HSE06 gives the (001) facet of intermetallic Ba3Pd2Zn4 in #12 (slab thickness = 8.8 Å) a work function of 2.6 eV.
r²SCAN predicts that CoAuSn4 in R-3m has a lattice constant a of 4.487 Å, a lattice constant c of 22.83 Å, a density of 9.143 g/cm³, a mean distance to the nearest neighbour of 2.695 Å and a shortest distance between two atoms of 2.632 Å.
HSE06 predicts that the point defect Fe_{V} (8-fold site) in intermetallic V3Ag2 in #139 (1 of 15 replaced) (remark: doubtful: it includes the strain energy of another functional's geometry) has a substitution energy of 1.7 eV.
PBEsol gives the point defect Co_{Au} (site 2 of 2) in ScAuO3 (scandium gold oxide) in #65 (1 of 6 replaced) a net spin moment of the cell of 2 μB and a largest spin moment on one atom of 1.607 μB.
r²SCAN gives the neutral point defect V_{Ag} in intermetallic NiAgAl3 in #156 (45 atoms per supercell) a mean outward shift of the defect site's first shell of neighbours of -0.110 Å and a largest shift of a host atom of 0.186 Å.
r²SCAN predicts that Ag substituting for Sn in A15 Nb3Sn in Pm-3n (1 in 8) has a density of states within about 0.4 eV of the Fermi level of 1.095 states/eV per atom.
r2SCAN+D3(BJ) gives a sheet of WMo2S4Te2 in Cm (1 layer) (remark: doubtful) a hole mass (harmonic mean over directions) of 0.702 m_e.
SCAN+rVV10 gives RbNa2ReO4 (rubidium sodium rhenium oxide) in #82 a volume of 16 Å³/atom.